Simulation summary

gas-phase reaction Hf(nPr)Cl3 → HfCl3 + nPr / CCSD(T)//PBE0-D3(BJ) (remark: not checked against measurements) / reaction enthalpy for bond cleavage at 298 K 306.4 kJ mol⁻¹
gas-phase reaction BH2(vinyl) → BH2 + vinyl / ωB97M-V//PBE0-D3(BJ) (remark: not checked against measurements) / reaction enthalpy for bond cleavage at 298 K 497.0 kJ mol⁻¹ / reaction Gibbs energy, Δ_rG, at T = 298 K and p = 1 bar 449 kJ mol⁻¹ / reaction Gibbs energy, Δ_rG, at T = 500 K and p = 1 bar 415 kJ mol⁻¹ / reaction Gibbs energy, Δ_rG, at T = 700 K and p = 1 bar 381 kJ mol⁻¹
gas-phase reaction CoCl2(NCMe) → CoCl2 + MeCN, NCMe: acetonitrile / r2SCAN-D4//PBE0-D3(BJ) (remark: this method missed its lab check) / reaction enthalpy for bond cleavage at 298 K 84.9 kJ mol⁻¹
gas-phase reaction Co(CO)2(NO)(SMe2) → Co(CO)(NO)(SMe2) + CO / r2SCAN-D4//PBE0-D3(BJ) (remark: this method missed its lab check; the functionals disagree widely; the program warned about an electronic state) / reaction enthalpy for bond cleavage at 298 K 178.9 kJ mol⁻¹
gas-phase reaction ScCp2(vinyl) → ScCp2 + vinyl / r2SCAN-D4//PBE0-D3(BJ) (remark: not checked against measurements) / reaction enthalpy for bond cleavage at 298 K 282.2 kJ mol⁻¹
gas-phase reaction TiPh(NMe2)3 → Ti(NMe2)3 + Ph / PBE0-D3(BJ) (remark: not checked against measurements) / reaction enthalpy for bond cleavage at 298 K 308.3 kJ mol⁻¹ / reaction entropy at a temperature of 298 K and a pressure of 1 bar 182 J/(mol K)
gas-phase reaction InMe2(OH) → InMe2 + OH / CCSD(T)//PBE0-D3(BJ) (remark: not checked against measurements) / reaction enthalpy for bond cleavage at 298 K 392.8 kJ mol⁻¹
gas-phase reaction GaH2(NEt2) → GaH(NEt2) + H / ωB97M-V//PBE0-D3(BJ) (remark: not checked against measurements) / reaction enthalpy for bond cleavage at 298 K 342.7 kJ mol⁻¹ / reaction Gibbs energy, Δ_rG, at T = 298 K and p = 1 bar 306 kJ mol⁻¹ / reaction Gibbs energy, Δ_rG, at T = 500 K and p = 1 bar 281 kJ mol⁻¹ / reaction Gibbs energy, Δ_rG, at T = 700 K and p = 1 bar 255 kJ mol⁻¹
gas-phase reaction BiCl2(OSiMe3) → BiCl2 + OSiMe3 / PBE0-D3(BJ) (remark: not checked against measurements) / reaction enthalpy for bond cleavage at 298 K 312.3 kJ mol⁻¹ / reaction entropy at a temperature of 298 K and a pressure of 1 bar 184 J/(mol K)
gas-phase reaction RuCl3 → RuCl2 + Cl / ωB97M(2)//PBE0-D3(BJ) (remark: not checked against measurements; spin-orbit coupling is treated only roughly) / reaction enthalpy for bond cleavage at 298 K 240.1 kJ mol⁻¹
gas-phase reaction CrO2I2 → CrO2I + I / ωB97M-V//PBE0-D3(BJ) (remark: unsure, as CCSD(T) disagrees) / reaction enthalpy for bond cleavage at 298 K 138.1 kJ mol⁻¹ / reaction Gibbs energy, Δ_rG, at T = 298 K and p = 1 bar 94 kJ mol⁻¹ / reaction Gibbs energy, Δ_rG, at T = 500 K and p = 1 bar 65 kJ mol⁻¹ / reaction Gibbs energy, Δ_rG, at T = 700 K and p = 1 bar 36 kJ mol⁻¹
the gas-phase reaction NbBr3 → NbBr2 + Br / r2SCAN-D4//PBE0-D3(BJ) (remark: not checked against measurements) / reaction enthalpy for bond cleavage at 298 K 363.8 kJ mol⁻¹
gas-phase reaction Zr(nPr)Cl3 → ZrCl3 + nPr / ωB97M(2)//PBE0-D3(BJ) (remark: not checked against measurements) / reaction enthalpy for bond cleavage at 298 K 281.4 kJ mol⁻¹
gas-phase reaction ZnCl(NH2) → Zn(NH2) + Cl / ωB97M-V//PBE0-D3(BJ) / reaction enthalpy for bond cleavage at 298 K 451.0 kJ mol⁻¹ / reaction Gibbs energy, Δ_rG, at T = 298 K and p = 1 bar 413 kJ mol⁻¹ / reaction Gibbs energy, Δ_rG, at T = 500 K and p = 1 bar 386 kJ mol⁻¹ / reaction Gibbs energy, Δ_rG, at T = 700 K and p = 1 bar 360 kJ mol⁻¹
gas-phase reaction SnEt2 → SnEt + Et / ωB97M-V//PBE0-D3(BJ) / reaction enthalpy for bond cleavage at 298 K 211.4 kJ mol⁻¹ / reaction Gibbs energy, Δ_rG, at T = 298 K and p = 1 bar 157 kJ mol⁻¹ / reaction Gibbs energy, Δ_rG, at T = 500 K and p = 1 bar 118 kJ mol⁻¹ / reaction Gibbs energy, Δ_rG, at T = 700 K and p = 1 bar 79 kJ mol⁻¹
gas-phase reaction GeMe3I → GeMe3 + I / r2SCAN-D4//PBE0-D3(BJ) / reaction enthalpy for bond cleavage at 298 K 299.1 kJ mol⁻¹
the gas-phase reaction Ir(thd)(C2H4)2 → Ir(thd)(C2H4) + C2H4, thd: 2,2,6,6-tetramethyl-3,5-heptanedionato / ωB97M(2)//PBE0-D3(BJ) (remark: not checked against measurements) / reaction enthalpy for bond cleavage at 298 K 247.3 kJ mol⁻¹
gas-phase reaction RuF2 → RuF + F / r2SCAN-D4//PBE0-D3(BJ) (remark: not checked against measurements; spin-orbit coupling is treated only roughly) / reaction enthalpy for bond cleavage at 298 K 540.1 kJ mol⁻¹
gas-phase reaction GaH2(NiPr2) → GaH2 + NiPr2 / CCSD(T)//PBE0-D3(BJ) (remark: not checked against measurements) / reaction enthalpy for bond cleavage at 298 K 343.6 kJ mol⁻¹
gas-phase reaction Rh(Me-amd)(C2H4)2 → Rh(Me-amd)(C2H4) + C2H4, Me-amd: N,N'-dimethylacetamidinato / r2SCAN-D4//PBE0-D3(BJ) (remark: not checked against measurements) / reaction enthalpy for bond cleavage at 298 K 176.5 kJ mol⁻¹
gas-phase reaction Rh(C5Me5)(CO)2 → Rh(C5Me5)(CO) + CO / ωB97M-V//PBE0-D3(BJ) (remark: not checked against measurements; a ground state's spin is unsure) / reaction enthalpy for bond cleavage at 298 K 208.3 kJ mol⁻¹ / reaction Gibbs energy, Δ_rG, at T = 298 K and p = 1 bar 161 kJ mol⁻¹ / reaction Gibbs energy, Δ_rG, at T = 500 K and p = 1 bar 128 kJ mol⁻¹ / reaction Gibbs energy, Δ_rG, at T = 700 K and p = 1 bar 95 kJ mol⁻¹
gas-phase reaction AuI → Au + I / PBE0-D3(BJ) (remark: not checked against measurements) / reaction enthalpy for bond cleavage at 298 K 225.6 kJ mol⁻¹ / reaction entropy at a temperature of 298 K and a pressure of 1 bar 91 J/(mol K)
gas-phase reaction Mo(OtBu)4 → Mo(OtBu)3 + OtBu / ωB97M(2)//PBE0-D3(BJ) (remark: not checked against measurements; a ground state's spin is unsure) / reaction enthalpy for bond cleavage at 298 K 345.5 kJ mol⁻¹
gas-phase reaction Rh(tfac)3 → Rh(tfac)2 + tfac, tfac: trifluoroacetylacetonato / ωB97M(2)//PBE0-D3(BJ) (remark: not checked against measurements) / reaction enthalpy for bond cleavage at 298 K 318.0 kJ mol⁻¹
gas-phase reaction LaPh3 → LaPh2 + Ph / PBE0-D3(BJ) (remark: not checked against measurements) / reaction enthalpy for bond cleavage at 298 K 311.7 kJ mol⁻¹ / reaction entropy at a temperature of 298 K and a pressure of 1 bar 167 J/(mol K)
the gas-phase reaction TiCp(OMe)3 → Ti(OMe)3 + Cp / r2SCAN-D4//PBE0-D3(BJ) (remark: not checked against measurements) / reaction enthalpy for bond cleavage at 298 K 305.4 kJ mol⁻¹
gas-phase reaction ZrCl3(NEt2) → ZrCl3 + NEt2 / CCSD(T)//PBE0-D3(BJ) (remark: not checked against measurements) / reaction enthalpy for bond cleavage at 298 K 385.3 kJ mol⁻¹
gas-phase reaction BCl3(NH3) → BCl3 + NH3 / ωB97M(2)//PBE0-D3(BJ) (remark: this method missed its lab check) / reaction enthalpy for bond cleavage at 298 K 100.8 kJ mol⁻¹
gas-phase reaction GaH2Me → GaHMe + H / PBE0-D3(BJ) (remark: not checked against measurements) / reaction enthalpy for bond cleavage at 298 K 323.6 kJ mol⁻¹ / reaction entropy at a temperature of 298 K and a pressure of 1 bar 126 J/(mol K)
gas-phase reaction Si(vinyl)(NMe2)3 → Si(NMe2)3 + vinyl / CCSD(T)//PBE0-D3(BJ) (remark: not checked against measurements) / reaction enthalpy for bond cleavage at 298 K 422.7 kJ mol⁻¹
gas-phase reaction RuH2(PF3)4 → RuH(PF3)4 + H / ωB97M(2)//PBE0-D3(BJ) (remark: not checked against measurements) / reaction enthalpy for bond cleavage at 298 K 326.3 kJ mol⁻¹
the gas-phase reaction InF3(PMe3) → InF3 + PMe3 / ωB97M(2)//PBE0-D3(BJ) (remark: this method missed its lab check) / reaction enthalpy for bond cleavage at 298 K 153.9 kJ mol⁻¹